First-principles data

Within HSE06, BaCrF6 in Fm-3m (spins up-up-down) (remark: doubtful: it includes the strain energy of another functional's geometry) is found to have an energy relative to the ferromagnetically initialized state of 2.817 meV per Cr atom. Within vdW-DF3-opt1, YScO4 in Cm is found to have an electron band mass of 1.60 m₀. Ge-III (+1.5% biaxial strain parallel to (100)) was studied in r2SCAN, where its photon energy at which the absorption coefficient reaches 10 μm⁻¹ equals 1.341 eV, its reflectivity at 589 nm equals 58.62 %, its real refractive index (589 nm) equals 5.905, its extinction coefficient at 589 nm equals 3.065, its real refractive index (193 nm) equals 0.917 and its extinction coefficient at 193 nm equals 2.471. As measured, unstrained Ge (Fd-3m) has a refractive index of 4 (rounded). Within PBEsol, Mn2CoAl3 in P4/mmm is found to have a cell parameter a of 2.767 Å, a c-axis lattice parameter of 9.593 Å, a ρ of 5.646 g/cc, an average nearest-neighbor distance of 2.503 Å, a distance from manganese to the closest atom in its first coordination shell of 2.566 Å and a maximum first-shell Mn–neighbour separation r_max of 2.767 Å. EuNiSn3 in I4mm (-1.6% biaxial strain in the (001) plane) was studied in PET-OMat-S (machine-learned potential), where its strain-induced change in total energy equals 4.361 meV/atom and its average of the two in-plane principal stresses (tension taken as positive) equals -1.762 GPa. KIrSe2 in R-3m was studied in MACE-MPA-0 (machine-learned potential), where its wavenumber of the lowest-lying optical phonon at the Brillouin zone centre (negative if imaginary) equals 97.47 1/cm. Within r2SCAN, SnGe4Te5 in C2/m is found to have an average volume per atom of 27.7 Å^3/atom. Within r2SCAN, TaAs2 in C2/m (+2% biaxial strain parallel to (001)) is found to have an average volume per atom of 18.6 Å^3/atom. C14H12Br4 in P-1 (under 1 GPa) was studied in PBEsol0, where its calculated energy band gap equals 3.91 eV. Within PBEsol+DMFT, Fe2Co in Cmcm is found to have a calculated energy band gap of 0.00 eV. Within HSE06, rock-salt SrO (+1% biaxial strain parallel to (110)) is found to have a calculated smallest valence-to-conduction band gap at the same k-point of 4.875 eV, a directional harmonic mean hole mass ⟨1/mh*⟩⁻¹ of 0.965 m₀, a strain-induced change in total energy of 2.105 meV/atom and an average of the two in-plane principal stresses (tension taken as positive) of 1.872 GPa. Experimentally, unstrained SrO (NaCl type, Fm-3m) has a smallest direct gap of 5.79 eV (single crystal, 2 K, direct gap at X point). Within PET-MAD-S 1.6 (machine-learned potential), Zr2Ti2Si3GeTe4 in Pm (remark: doubtful: it relaxed to a cell whose proportions differ from the given one's by over 8%) is found to have a heat of formation of -0.78 eV atom⁻¹.